{"compound": "gaseous Co(CO)2(NO)(CNMe)", "system": "name: dicarbonyl(methyl isocyanide)(nitrosyl)cobalt", "method": "binary-encounter-Bethe (BEB) theory on G0W0 levels//ωB97X-D3(BJ)", "remark": "not checked against measurements; spin-contaminated", "electron-impact total ionization cross section (TICS) at 8 eV [Å²]": 0.0602, "electron-impact total ionization cross section (TICS) at 10 eV [Å²]": 0.661, "electron-impact total ionization cross section (TICS) at 12 eV [Å²]": 1.35, "electron-impact total ionization cross section (TICS) at 15 eV [Å²]": 2.53, "electron-impact total ionization cross section (TICS) at 20 eV [Å²]": 5.96, "electron-impact total ionization cross section (TICS) at 30 eV [Å²]": 11.9}
{"compound": "otherwise clean Si(001)(2×1)", "system": "reaction SnCl3* → SnCl2* + Cl* (decomposition of an adsorbed fragment; the group's Cl moves to a surface Si atom that is three or more bonds from its site, and its Sn atom bonds to a surface Si atom that is three or more bonds from its site) at neighbouring atoms of two dimers in one row (Si-SnCl3 and Si-Cl), slab area 2.36 nm² per cell", "method": "r2SCAN+rVV10", "remark": "the surface rearranged as it relaxed", "ZPE correction to the forward activation energy [eV]": 0.00}